Relaxed structures from a DFT study of interstitial S at the 1/2⟨110⟩ edge dislocation in Al (Fm-3m)

They can include metastable forms and reference structures, such as a clean host or a free molecule. Learned potentials proposed many of the starting structures, and made any amorphous part.

The defect in the perfect supercell (Al288S), relaxed in PBEsol with the first 44 atoms held:
289
Lattice="22.7141 0 0 11.357 20.8642 0 0 0 9.8355" pbc="T T T"
Al 11.357 6.955 0
Al 14.196 6.955 0
Al 22.714 13.91 0
Al 12.777 2.318 0.82
Al 7.098 9.273 0.82
Al 18.455 9.273 0.82
Al 24.134 16.228 0.82
Al 11.357 4.637 1.639
Al 14.196 4.637 1.639
Al 22.714 11.591 1.639
Al 25.553 11.591 1.639
Al 12.777 0 2.459
Al 9.937 6.955 2.459
Al 12.777 6.955 2.459
Al 15.616 6.955 2.459
Al 24.134 13.91 2.459
Al 5.679 9.273 3.279
Al 19.875 9.273 3.279
Al 12.777 4.637 4.098
Al 21.294 11.591 4.098
Al 24.134 11.591 4.098
Al 26.973 11.591 4.098
Al 11.357 6.955 4.918
Al 14.196 6.955 4.918
Al 22.714 13.91 4.918
Al 12.777 2.318 5.737
Al 7.098 9.273 5.737
Al 18.455 9.273 5.737
Al 24.134 16.228 5.737
Al 11.357 4.637 6.557
Al 14.196 4.637 6.557
Al 22.714 11.591 6.557
Al 25.553 11.591 6.557
Al 12.777 0 7.377
Al 9.937 6.955 7.377
Al 12.777 6.955 7.377
Al 15.616 6.955 7.377
Al 24.134 13.91 7.377
Al 5.679 9.273 8.196
Al 19.875 9.273 8.196
Al 12.777 4.637 9.016
Al 21.294 11.591 9.016
Al 24.134 11.591 9.016
Al 26.973 11.591 9.016
Al 5.849 0.005 0.005
Al 19.704 0.002 0.002
Al 8.525 6.957 -0.001
Al 17.03 6.958 -0.001
Al 11.348 13.845 0.006
Al 14.205 13.849 0.004
Al 8.506 13.891 -0.001
Al 17.045 13.891 0
Al 19.944 20.859 0.003
Al 25.536 20.86 0.001
Al 28.322 20.862 0.005
Al 3.249 0.194 0.204
Al 22.312 0.183 0.181
Al 1.424 2.343 0.811
Al 7.155 2.342 0.83
Al 9.961 2.322 0.82
Al 15.59 2.325 0.821
Al 18.399 2.343 0.83
Al 9.933 9.264 0.822
Al 12.775 9.264 0.823
Al 15.616 9.263 0.823
Al 21.299 9.278 0.819
Al 24.133 9.281 0.814
Al 26.974 9.279 0.817
Al 9.921 16.192 0.82
Al 15.63 16.195 0.819
Al 18.471 16.212 0.817
Al 21.303 16.224 0.817
Al 26.968 16.221 0.818
Al 29.795 16.21 0.818
Al 4.369 2.457 0.856
Al 21.189 2.453 0.854
Al 12.772 16.075 0.891
Al 17.017 4.648 1.641
Al 2.844 4.666 1.625
Al 8.536 4.65 1.642
Al 22.713 4.667 1.624
Al 8.512 11.582 1.639
Al 11.35 11.565 1.65
Al 14.198 11.565 1.649
Al 17.039 11.581 1.639
Al 19.879 11.588 1.64
Al 28.388 11.587 1.639
Al 11.335 18.525 1.629
Al 14.222 18.53 1.635
Al 17.074 18.528 1.639
Al 19.893 18.54 1.637
Al 22.722 18.541 1.639
Al 25.545 18.54 1.639
Al 28.375 18.538 1.642
Al 31.193 18.525 1.641
Al 5.719 4.695 1.654
Al 19.837 4.691 1.654
Al 1.426 0.022 2.418
Al 24.135 6.983 2.442
Al 4.399 0.002 2.528
Al 7.168 0.004 2.478
Al 15.588 -0.001 2.467
Al 18.387 0.009 2.478
Al 21.158 0.008 2.515
Al 4.261 6.976 2.455
Al 7.109 6.974 2.464
Al 18.445 6.974 2.463
Al 21.295 6.971 2.456
Al 12.775 13.846 2.483
Al 9.929 13.889 2.462
Al 15.62 13.889 2.462
Al 18.466 13.897 2.455
Al 21.299 13.905 2.458
Al 26.968 13.905 2.457
Al 29.801 13.898 2.458
Al 21.324 20.859 2.463
Al 2.869 2.351 3.244
Al 22.689 2.352 3.244
Al 5.729 2.348 3.298
Al 8.546 2.326 3.288
Al 11.365 2.32 3.279
Al 14.19 2.322 3.281
Al 17.01 2.329 3.287
Al 19.826 2.349 3.296
Al 8.52 9.274 3.28
Al 11.354 9.261 3.281
Al 14.197 9.261 3.282
Al 17.034 9.273 3.282
Al 22.715 9.283 3.277
Al 25.554 9.284 3.278
Al 11.347 16.206 3.275
Al 14.202 16.206 3.275
Al 17.05 16.211 3.273
Al 19.885 16.22 3.278
Al 22.72 16.224 3.278
Al 25.547 16.222 3.279
Al 28.382 16.217 3.279
Al 31.215 16.209 3.277
Al 9.945 4.641 4.102
Al 15.608 4.64 4.097
Al 4.272 4.66 4.09
Al 7.118 4.656 4.105
Al 18.436 4.654 4.104
Al 21.288 4.659 4.092
Al 24.136 4.694 4.057
Al 7.093 11.587 4.096
Al 9.932 11.576 4.099
Al 12.775 11.565 4.11
Al 15.619 11.577 4.098
Al 18.462 11.585 4.096
Al 12.776 18.536 4.06
Al 15.629 18.527 4.089
Al 18.468 18.54 4.101
Al 21.303 18.538 4.096
Al 24.136 18.542 4.098
Al 26.964 18.539 4.102
Al 29.799 18.543 4.103
Al 32.635 18.527 4.088
Al 2.909 0.009 4.789
Al 22.635 0.007 4.778
Al 5.727 0.004 4.949
Al 19.827 0.005 4.947
Al 5.684 6.965 4.917
Al 8.523 6.961 4.919
Al 17.03 6.962 4.918
Al 19.873 6.965 4.915
Al 22.712 6.972 4.908
Al 25.559 6.973 4.907
Al 8.507 13.893 4.909
Al 11.35 13.887 4.919
Al 14.2 13.888 4.916
Al 17.044 13.895 4.907
Al 19.88 13.906 4.917
Al 25.55 13.909 4.918
Al 28.386 13.905 4.916
Al 19.902 20.856 4.925
Al 22.724 20.861 4.916
Al 25.544 20.862 4.92
Al 28.365 20.861 4.928
Al 1.422 2.452 5.634
Al 4.279 2.34 5.717
Al 7.125 2.33 5.745
Al 9.948 2.317 5.74
Al 15.604 2.317 5.741
Al 18.432 2.328 5.747
Al 21.277 2.339 5.719
Al 9.935 9.264 5.737
Al 12.778 9.26 5.738
Al 15.614 9.265 5.736
Al 21.293 9.28 5.733
Al 24.135 9.278 5.733
Al 26.974 9.282 5.735
Al 9.925 16.208 5.723
Al 12.775 16.194 5.719
Al 15.626 16.209 5.724
Al 18.46 16.221 5.737
Al 21.3 16.223 5.736
Al 26.967 16.226 5.738
Al 29.807 16.218 5.736
Al 5.691 4.649 6.55
Al 2.85 4.665 6.544
Al 22.708 4.664 6.545
Al 11.352 18.526 6.524
Al 14.193 18.526 6.526
Al 8.531 4.642 6.559
Al 17.026 4.643 6.56
Al 19.865 4.648 6.551
Al 8.503 11.57 6.551
Al 11.351 11.566 6.554
Al 14.2 11.566 6.553
Al 17.049 11.572 6.55
Al 19.881 11.588 6.555
Al 28.387 11.587 6.556
Al 17.046 18.535 6.558
Al 19.886 18.54 6.56
Al 22.721 18.54 6.557
Al 25.549 18.543 6.557
Al 28.381 18.544 6.562
Al 31.221 18.538 6.556
Al 1.399 0.171 6.913
Al 4.286 0.014 7.369
Al 7.132 -0.001 7.379
Al 15.597 -0.001 7.376
Al 18.422 0.002 7.381
Al 21.266 0.014 7.359
Al 4.262 6.97 7.367
Al 7.102 6.96 7.375
Al 18.452 6.958 7.375
Al 21.293 6.968 7.368
Al 24.139 6.963 7.365
Al 9.902 13.848 7.36
Al 12.774 13.848 7.364
Al 15.648 13.848 7.361
Al 18.468 13.898 7.373
Al 21.303 13.905 7.375
Al 26.964 13.904 7.375
Al 29.798 13.898 7.372
Al 21.314 20.862 7.375
Al 11.279 16.074 8.15
Al 2.868 2.346 8.175
Al 5.718 2.336 8.195
Al 8.541 2.323 8.199
Al 11.365 2.319 8.197
Al 14.186 2.32 8.197
Al 17.015 2.321 8.201
Al 19.84 2.334 8.195
Al 22.691 2.343 8.171
Al 8.516 9.266 8.197
Al 11.355 9.263 8.199
Al 14.196 9.263 8.196
Al 17.038 9.264 8.195
Al 22.715 9.279 8.191
Al 25.556 9.281 8.191
Al 14.268 16.075 8.151
Al 17.055 16.208 8.192
Al 19.887 16.217 8.191
Al 22.719 16.221 8.193
Al 25.549 16.221 8.195
Al 28.38 16.217 8.194
Al 31.211 16.209 8.194
Al 7.113 4.648 9.015
Al 9.946 4.64 9.016
Al 15.607 4.641 9.016
Al 18.442 4.648 9.018
Al 4.272 4.66 9.002
Al 21.282 4.663 9
Al 24.137 4.651 9.003
Al 7.092 11.582 9.015
Al 9.927 11.565 9.02
Al 12.774 11.561 9.018
Al 15.626 11.565 9.016
Al 18.461 11.582 9.014
Al 12.768 18.032 8.998
Al 15.638 18.529 9.017
Al 18.476 18.531 9.016
Al 21.31 18.536 9.011
Al 24.134 18.539 9.012
Al 26.96 18.536 9.018
Al 29.788 18.529 9.014
Al 32.628 18.526 9.012
S 12.795 20.261 9.011
Al 5.685 6.971 9.832
Al 19.87 6.97 9.83
Al 22.713 6.966 9.827
Al 25.556 6.965 9.824
Al 19.882 13.903 9.834
Al 25.55 13.907 9.834
Al 28.385 13.903 9.833
Al 22.732 20.859 9.833

The defect in the perfect supercell (Al288S), relaxed in PBEsol with the first 40 atoms held:
289
Lattice="22.7141 0 0 11.357 20.8642 0 0 0 9.8355" pbc="T T T"
Al 11.357 6.955 0
Al 14.196 6.955 0
Al 22.714 13.91 0
Al 25.553 13.91 0
Al 12.777 2.318 0.82
Al 7.098 9.273 0.82
Al 18.455 9.273 0.82
Al 24.134 16.228 0.82
Al 14.196 4.637 1.639
Al 22.714 11.591 1.639
Al 25.553 11.591 1.639
Al 9.937 6.955 2.459
Al 12.777 6.955 2.459
Al 15.616 6.955 2.459
Al 24.134 13.91 2.459
Al 8.518 9.273 3.279
Al 12.777 4.637 4.098
Al 21.294 11.591 4.098
Al 24.134 11.591 4.098
Al 26.973 11.591 4.098
Al 11.357 6.955 4.918
Al 14.196 6.955 4.918
Al 22.714 13.91 4.918
Al 25.553 13.91 4.918
Al 12.777 2.318 5.737
Al 7.098 9.273 5.737
Al 18.455 9.273 5.737
Al 24.134 16.228 5.737
Al 14.196 4.637 6.557
Al 22.714 11.591 6.557
Al 25.553 11.591 6.557
Al 9.937 6.955 7.377
Al 12.777 6.955 7.377
Al 15.616 6.955 7.377
Al 24.134 13.91 7.377
Al 8.518 9.273 8.196
Al 12.777 4.637 9.016
Al 21.294 11.591 9.016
Al 24.134 11.591 9.016
Al 26.973 11.591 9.016
Al 8.547 0 0.003
Al 11.372 -0.002 -0.001
Al 14.194 0 0
Al 17.013 0 0
Al 19.838 0.003 0.005
Al 17.031 6.957 0.001
Al 19.867 6.962 -0.001
Al 1.392 2.344 0.794
Al 4.282 2.347 0.798
Al 7.133 2.335 0.819
Al 9.956 2.324 0.823
Al 15.601 2.321 0.822
Al 18.43 2.323 0.826
Al 21.256 2.336 0.819
Al 9.934 9.265 0.82
Al 12.773 9.263 0.822
Al 15.613 9.265 0.819
Al 21.294 9.28 0.816
Al 24.134 9.28 0.814
Al 26.974 9.28 0.814
Al 12.694 16.075 0.773
Al 15.683 16.077 0.774
Al 9.913 16.209 0.817
Al 18.47 16.21 0.815
Al 21.301 16.22 0.816
Al 26.965 16.222 0.818
Al 29.796 16.217 0.818
Al 8.53 4.647 1.638
Al 11.364 4.641 1.64
Al 17.024 4.642 1.641
Al 2.838 4.652 1.627
Al 5.688 4.66 1.626
Al 19.859 4.65 1.641
Al 22.698 4.664 1.624
Al 8.509 11.582 1.638
Al 11.344 11.565 1.643
Al 14.191 11.562 1.641
Al 17.041 11.569 1.64
Al 19.879 11.587 1.638
Al 28.387 11.59 1.636
Al 14.182 18.033 1.619
Al 11.328 18.526 1.634
Al 17.053 18.53 1.638
Al 19.891 18.532 1.639
Al 22.725 18.539 1.636
Al 25.551 18.54 1.637
Al 28.376 18.536 1.642
Al 31.203 18.53 1.637
S 14.209 20.262 1.635
Al 4.258 6.965 2.448
Al 7.264 0.005 2.464
Al 18.379 -0.001 2.465
Al 21.118 0.002 2.461
Al 7.101 6.97 2.454
Al 18.447 6.961 2.458
Al 21.287 6.973 2.453
Al 24.13 6.967 2.451
Al 12.764 13.845 2.464
Al 9.923 13.892 2.457
Al 15.621 13.85 2.463
Al 18.461 13.893 2.459
Al 21.3 13.904 2.458
Al 26.969 13.906 2.457
Al 29.802 13.903 2.456
Al 21.359 20.861 2.462
Al 24.148 20.861 2.458
Al 26.95 20.862 2.462
Al 1.011 0.186 2.638
Al 4.664 0.196 2.661
Al 2.839 2.345 3.269
Al 8.57 2.343 3.288
Al 11.376 2.323 3.279
Al 14.193 2.321 3.281
Al 17.005 2.327 3.282
Al 19.814 2.345 3.29
Al 5.784 2.457 3.315
Al 22.605 2.456 3.314
Al 5.678 9.278 3.275
Al 11.351 9.263 3.281
Al 14.193 9.264 3.282
Al 17.034 9.265 3.282
Al 19.873 9.277 3.277
Al 22.717 9.28 3.277
Al 25.552 9.282 3.273
Al 14.188 16.075 3.349
Al 11.336 16.192 3.278
Al 17.046 16.195 3.279
Al 19.887 16.213 3.276
Al 22.719 16.225 3.276
Al 25.551 16.223 3.278
Al 28.384 16.222 3.277
Al 31.21 16.21 3.278
Al 9.954 4.649 4.102
Al 15.608 4.64 4.101
Al 18.432 4.65 4.101
Al 4.261 4.667 4.084
Al 7.135 4.695 4.114
Al 21.253 4.693 4.113
Al 24.128 4.67 4.084
Al 7.092 11.586 4.096
Al 9.93 11.582 4.097
Al 12.767 11.565 4.108
Al 15.615 11.566 4.107
Al 18.455 11.583 4.098
Al 12.749 18.526 4.086
Al 15.637 18.532 4.093
Al 18.49 18.529 4.098
Al 21.309 18.54 4.097
Al 24.138 18.542 4.098
Al 26.96 18.54 4.099
Al 29.79 18.539 4.101
Al 32.608 18.526 4.1
Al 2.841 0.024 4.874
Al 8.582 0.004 4.937
Al 14.19 0 4.923
Al 17.002 0 4.927
Al 19.802 0.01 4.937
Al 5.679 6.975 4.915
Al 8.526 6.973 4.924
Al 17.029 6.957 4.919
Al 19.862 6.977 4.922
Al 22.711 6.973 4.915
Al 25.552 6.983 4.901
Al 14.19 13.847 4.942
Al 8.504 13.898 4.917
Al 11.346 13.889 4.921
Al 17.036 13.891 4.921
Al 19.882 13.899 4.915
Al 28.386 13.906 4.915
Al 22.738 20.859 4.922
Al 5.813 0.003 4.985
Al 22.573 0.01 4.974
Al 9.96 2.326 5.747
Al 15.605 2.323 5.741
Al 18.425 2.33 5.747
Al 1.391 2.354 5.703
Al 4.283 2.353 5.703
Al 9.938 9.272 5.739
Al 12.772 9.262 5.739
Al 15.615 9.263 5.741
Al 21.295 9.28 5.737
Al 24.135 9.283 5.735
Al 26.972 9.283 5.736
Al 9.916 16.209 5.735
Al 12.762 16.208 5.735
Al 15.618 16.207 5.734
Al 18.466 16.213 5.733
Al 21.299 16.222 5.739
Al 26.962 16.222 5.738
Al 29.798 16.217 5.738
Al 7.143 2.348 5.757
Al 21.242 2.35 5.755
Al 2.838 4.696 6.517
Al 11.335 18.529 6.547
Al 14.191 18.539 6.519
Al 17.045 18.528 6.548
Al 11.364 4.641 6.561
Al 17.025 4.641 6.557
Al 5.688 4.66 6.551
Al 8.534 4.654 6.565
Al 19.853 4.656 6.564
Al 22.704 4.66 6.552
Al 8.511 11.586 6.554
Al 11.349 11.575 6.558
Al 14.192 11.565 6.569
Al 17.036 11.577 6.556
Al 19.879 11.588 6.555
Al 28.388 11.591 6.554
Al 19.883 18.541 6.561
Al 22.718 18.539 6.556
Al 25.551 18.542 6.559
Al 28.379 18.54 6.561
Al 31.214 18.543 6.562
Al 1.337 0.009 7.237
Al 4.323 0.011 7.247
Al 7.141 0.004 7.408
Al 21.242 0.006 7.407
Al 4.262 6.974 7.367
Al 7.101 6.965 7.377
Al 18.448 6.963 7.377
Al 21.291 6.966 7.374
Al 24.129 6.974 7.367
Al 9.924 13.894 7.368
Al 12.766 13.886 7.378
Al 15.616 13.888 7.376
Al 18.46 13.897 7.366
Al 21.298 13.907 7.376
Al 26.968 13.909 7.376
Al 29.804 13.905 7.375
Al 21.317 20.857 7.385
Al 24.139 20.862 7.377
Al 26.96 20.862 7.38
Al 29.78 20.862 7.388
Al 2.837 2.452 8.094
Al 5.695 2.341 8.176
Al 8.54 2.33 8.205
Al 11.364 2.318 8.2
Al 14.193 2.318 8.197
Al 17.02 2.318 8.202
Al 19.847 2.331 8.207
Al 22.692 2.342 8.179
Al 5.68 9.282 8.193
Al 11.353 9.262 8.195
Al 14.196 9.26 8.196
Al 17.034 9.267 8.194
Al 19.877 9.273 8.192
Al 22.712 9.283 8.191
Al 25.554 9.278 8.192
Al 11.341 16.209 8.182
Al 14.191 16.194 8.178
Al 17.041 16.21 8.182
Al 19.875 16.222 8.196
Al 22.717 16.224 8.196
Al 25.549 16.225 8.197
Al 28.383 16.226 8.196
Al 31.223 16.218 8.195
Al 7.107 4.649 9.009
Al 9.948 4.642 9.018
Al 15.609 4.639 9.016
Al 18.441 4.646 9.021
Al 4.266 4.666 9.004
Al 21.279 4.65 9.011
Al 24.124 4.666 9.005
Al 7.091 11.587 9.013
Al 9.921 11.569 9.009
Al 12.769 11.566 9.013
Al 15.616 11.567 9.011
Al 18.466 11.573 9.008
Al 12.767 18.527 8.982
Al 15.607 18.528 8.984
Al 18.461 18.535 9.017
Al 21.301 18.541 9.019
Al 24.137 18.541 9.017
Al 26.965 18.543 9.017
Al 29.797 18.545 9.021
Al 32.637 18.539 9.015
Al 2.814 0.171 9.372
Al 5.701 0.014 9.827
Al 22.681 0.016 9.817
Al 5.679 6.97 9.826
Al 8.52 6.96 9.834
Al 22.709 6.97 9.827
Al 25.556 6.964 9.823
Al 11.319 13.848 9.819
Al 14.19 13.85 9.824
Al 17.063 13.85 9.82
Al 8.502 13.898 9.831
Al 19.882 13.901 9.832
Al 28.383 13.905 9.833

The defect in the perfect supercell (Al288S), relaxed in PBEsol with the first 44 atoms held:
289
Lattice="22.7141 0 0 11.357 20.8642 0 0 0 9.8355" pbc="T T T"
Al 11.357 0 0
Al 8.518 6.955 0
Al 11.357 6.955 0
Al 14.196 6.955 0
Al 22.714 13.91 0
Al 11.357 4.637 1.639
Al 19.875 11.591 1.639
Al 22.714 11.591 1.639
Al 25.553 11.591 1.639
Al 22.714 18.546 1.639
Al 9.937 6.955 2.459
Al 12.777 6.955 2.459
Al 21.294 13.91 2.459
Al 24.134 13.91 2.459
Al 11.357 2.318 3.279
Al 5.679 9.273 3.279
Al 17.036 9.273 3.279
Al 22.714 16.228 3.279
Al 9.937 4.637 4.098
Al 12.777 4.637 4.098
Al 21.294 11.591 4.098
Al 24.134 11.591 4.098
Al 11.357 0 4.918
Al 8.518 6.955 4.918
Al 11.357 6.955 4.918
Al 14.196 6.955 4.918
Al 22.714 13.91 4.918
Al 11.357 4.637 6.557
Al 19.875 11.591 6.557
Al 22.714 11.591 6.557
Al 25.553 11.591 6.557
Al 22.714 18.546 6.557
Al 9.937 6.955 7.377
Al 12.777 6.955 7.377
Al 21.294 13.91 7.377
Al 24.134 13.91 7.377
Al 11.357 2.318 8.196
Al 5.679 9.273 8.196
Al 17.036 9.273 8.196
Al 22.714 16.228 8.196
Al 9.937 4.637 9.016
Al 12.777 4.637 9.016
Al 21.294 11.591 9.016
Al 24.134 11.591 9.016
Al 2.863 0.019 0.005
Al 5.702 0.016 0.002
Al 14.181 0.009 0.005
Al 17.016 0.015 0.001
Al 19.854 0.017 0
Al 22.721 0.512 0.021
Al 5.684 6.962 0.002
Al 17.029 6.963 0.002
Al 19.866 6.98 0
Al 8.505 13.884 0.015
Al 11.354 13.894 0.013
Al 14.209 13.881 0.016
Al 19.883 13.905 0
Al 25.544 13.905 0
Al 28.378 13.897 0.003
S 11.341 19.146 0.013
Al 4.279 2.336 0.822
Al 7.111 2.328 0.822
Al 9.942 2.322 0.82
Al 12.77 2.324 0.822
Al 15.604 2.329 0.825
Al 18.436 2.338 0.824
Al 7.099 9.267 0.824
Al 9.936 9.264 0.826
Al 12.775 9.267 0.825
Al 15.614 9.267 0.824
Al 18.453 9.28 0.821
Al 21.295 9.283 0.82
Al 24.136 9.283 0.818
Al 26.976 9.279 0.82
Al 9.91 16.199 0.843
Al 12.8 16.202 0.845
Al 15.65 16.211 0.822
Al 18.476 16.223 0.815
Al 21.304 16.226 0.819
Al 24.126 16.227 0.82
Al 26.95 16.222 0.817
Al 29.774 16.21 0.822
Al 1.497 2.47 0.866
Al 21.223 2.47 0.865
Al 5.692 4.646 1.644
Al 8.526 4.641 1.641
Al 14.187 4.64 1.641
Al 17.023 4.646 1.643
Al 14.198 11.576 1.649
Al 17.039 11.586 1.641
Al 28.389 11.584 1.641
Al 17.068 18.542 1.636
Al 19.894 18.547 1.641
Al 25.534 18.547 1.641
Al 28.359 18.546 1.638
Al 31.206 18.532 1.648
Al 2.875 4.697 1.656
Al 19.843 4.698 1.655
Al 22.717 4.697 1.65
Al 8.514 11.574 1.65
Al 11.351 11.582 1.653
Al 14.224 18.532 1.659
Al 11.377 18.372 2.11
Al 1.426 0.018 2.492
Al 4.269 0.007 2.46
Al 7.11 0.001 2.454
Al 9.942 0.002 2.459
Al 12.769 0.005 2.458
Al 15.604 0.006 2.456
Al 18.444 0.011 2.458
Al 21.298 0.018 2.49
Al 4.274 6.975 2.465
Al 7.104 6.956 2.461
Al 15.61 6.955 2.462
Al 18.442 6.974 2.466
Al 21.292 6.979 2.463
Al 24.139 6.979 2.462
Al 9.926 13.88 2.472
Al 12.783 13.88 2.47
Al 15.627 13.896 2.466
Al 18.465 13.901 2.456
Al 26.96 13.903 2.458
Al 29.799 13.895 2.467
Al 2.851 2.337 3.293
Al 5.684 2.327 3.28
Al 8.524 2.32 3.278
Al 14.19 2.323 3.28
Al 17.031 2.324 3.28
Al 19.866 2.337 3.292
Al 22.716 2.352 3.297
Al 8.517 9.263 3.283
Al 11.356 9.267 3.284
Al 14.198 9.264 3.284
Al 19.877 9.28 3.28
Al 22.713 9.286 3.279
Al 25.556 9.282 3.279
Al 14.215 16.204 3.297
Al 17.06 16.216 3.269
Al 19.886 16.229 3.275
Al 25.543 16.228 3.276
Al 28.367 16.214 3.271
Al 31.212 16.204 3.301
Al 11.356 16.091 3.383
Al 7.103 4.639 4.1
Al 15.61 4.638 4.1
Al 18.447 4.65 4.109
Al 4.269 4.651 4.107
Al 21.29 4.659 4.099
Al 24.141 4.66 4.096
Al 7.092 11.579 4.1
Al 9.931 11.571 4.109
Al 12.779 11.572 4.109
Al 15.618 11.579 4.101
Al 18.461 11.583 4.098
Al 26.968 11.584 4.097
Al 15.664 18.54 4.069
Al 18.483 18.549 4.089
Al 21.304 18.548 4.096
Al 24.125 18.548 4.1
Al 29.763 18.541 4.068
Al 26.947 18.553 4.092
Al 12.857 18.537 4.241
Al 32.58 18.535 4.231
Al 2.858 0.017 4.927
Al 5.692 0.002 4.913
Al 8.528 0.006 4.914
Al 14.187 0.007 4.92
Al 17.022 0.005 4.916
Al 19.86 0.018 4.927
Al 5.683 6.957 4.92
Al 17.03 6.959 4.92
Al 19.873 6.969 4.918
Al 22.715 6.982 4.905
Al 25.559 6.97 4.917
Al 8.505 13.884 4.926
Al 14.203 13.885 4.923
Al 17.055 13.89 4.912
Al 19.883 13.905 4.919
Al 25.545 13.904 4.914
Al 28.373 13.889 4.911
Al 22.715 0.007 4.953
Al 11.355 13.849 4.96
Al 1.429 2.339 5.741
Al 4.276 2.336 5.74
Al 7.109 2.328 5.737
Al 9.945 2.323 5.737
Al 12.771 2.322 5.737
Al 15.606 2.325 5.738
Al 18.44 2.335 5.743
Al 21.289 2.34 5.74
Al 7.098 9.267 5.739
Al 9.937 9.262 5.739
Al 12.775 9.263 5.74
Al 15.615 9.267 5.737
Al 18.457 9.272 5.734
Al 21.294 9.285 5.734
Al 24.137 9.284 5.736
Al 26.971 9.272 5.736
Al 15.665 16.196 5.721
Al 18.481 16.216 5.729
Al 21.301 16.224 5.735
Al 24.126 16.227 5.737
Al 26.945 16.219 5.728
Al 29.762 16.196 5.72
Al 9.909 16.192 5.773
Al 12.802 16.191 5.773
Al 22.717 4.699 6.533
Al 14.336 18.536 6.503
Al 17.105 18.537 6.54
Al 19.903 18.546 6.55
Al 28.323 18.541 6.54
Al 31.09 18.541 6.491
Al 5.689 4.647 6.558
Al 8.522 4.639 6.559
Al 14.192 4.641 6.558
Al 17.024 4.649 6.561
Al 2.847 4.656 6.554
Al 19.871 4.657 6.554
Al 8.514 11.568 6.561
Al 11.356 11.562 6.575
Al 14.196 11.573 6.561
Al 17.045 11.57 6.553
Al 28.382 11.571 6.552
Al 11.351 18.52 6.6
Al 25.524 18.55 6.553
Al 1.445 0.021 7.385
Al 4.299 0.02 7.376
Al 7.117 0.007 7.374
Al 9.946 0.006 7.376
Al 12.77 0.004 7.377
Al 15.597 0.006 7.379
Al 18.415 0.018 7.378
Al 21.265 0.016 7.379
Al 4.265 6.963 7.378
Al 7.102 6.957 7.378
Al 15.612 6.957 7.377
Al 18.452 6.964 7.377
Al 21.293 6.981 7.367
Al 24.14 6.98 7.367
Al 29.773 13.85 7.363
Al 9.933 13.879 7.392
Al 12.778 13.877 7.392
Al 15.653 13.853 7.363
Al 18.473 13.898 7.375
Al 26.956 13.895 7.375
Al 22.718 2.472 8.127
Al 5.697 2.334 8.198
Al 8.523 2.323 8.198
Al 14.187 2.322 8.199
Al 17.02 2.334 8.199
Al 2.856 2.354 8.197
Al 19.86 2.352 8.197
Al 8.517 9.266 8.2
Al 11.358 9.264 8.202
Al 14.193 9.267 8.198
Al 19.875 9.283 8.194
Al 22.716 9.282 8.193
Al 25.557 9.281 8.194
Al 14.301 16.091 8.162
Al 31.124 16.089 8.162
Al 11.354 16.202 8.206
Al 17.091 16.202 8.187
Al 19.9 16.221 8.195
Al 25.531 16.223 8.196
Al 28.337 16.203 8.188
Al 13.178 18.36 8.836
Al 32.245 18.353 8.813
Al 7.105 4.641 9.019
Al 15.608 4.643 9.018
Al 4.27 4.653 9.017
Al 18.446 4.654 9.017
Al 21.285 4.697 9.012
Al 24.144 4.7 9.011
Al 7.092 11.573 9.023
Al 9.935 11.579 9.028
Al 12.777 11.579 9.025
Al 15.62 11.574 9.023
Al 18.46 11.587 9.017
Al 26.966 11.588 9.017
Al 15.786 18.544 9.016
Al 18.526 18.548 9.012
Al 21.312 18.548 9.015
Al 24.117 18.549 9.018
Al 26.905 18.55 9.014
Al 29.644 18.542 9.013
Al 8.531 0.009 9.834
Al 22.716 6.985 9.834
Al 25.564 6.98 9.832
Al 17.048 13.897 9.834
